Simulation summary

Be₂HgZnTe₄ (Pmm2, orthorhombic) by N12 => shear modulus (Hill average) 26.48 GPa, Young's modulus (Hill average) 66.68 GPa, Poisson's ratio (Hill average) 0.259, longitudinal speed of sound in a polycrystal 3.618 km/s, transverse speed of sound in a polycrystal 2.064 km/s